First-principles data

compound, symmetry, system, functional, surface energy γ [J/m2]
GaAl5P2As4, No. 8, "(010) surface, 12.0 Å film", GGA-PBE, 0.80